DFT results

Compound	Space group	System	Method	Remark	⁷³Ge Fermi contact hyperfine interaction [MHz]	⁷³Ge anisotropic hf coupling A_aniso (A∥ = A_iso + 2A_aniso) [MHz]
rutile GeO2	P42/mnm	Ga on Ge's site, charge 0, spin 1/2, about Cs symmetry, nucleus: Ge with 6 O at 1.83 to 2.00 Å, 2.0 Å from the atom with the most spin	DFT-HSE06	the isotropic part lacks core polarization	5.91	0.18
zinc-blende SiGe	F-43m	B on Ge's site next to interstitial F, an ordered alloy, charge -1, spin 1/2, about Cs symmetry, nucleus: Ge with 1 F at 2.24 Å and 3 Si at 2.35 to 2.36 Å, with the most spin	PBEsol on HSE06 geometries	this charge is never the stable one; probably depends on the cell's size; the isotropic part lacks core polarization	-53.8	-10.9
diamond-cubic Ge	Fd-3m	vacancy-phosphorus pair (V_Ge–P_Ge), at the measured lattice, charge -2, spin 1/2, about Cs symmetry, nucleus: Ge with 4 Ge at 2.46 to 2.51 Å, 4.43 Å from the atom with the most spin, mean of 2 alike	DFT-HSE06	probably depends on the cell's size; sensitive to the k-mesh; the isotropic part lacks core polarization	-7.46	-0.86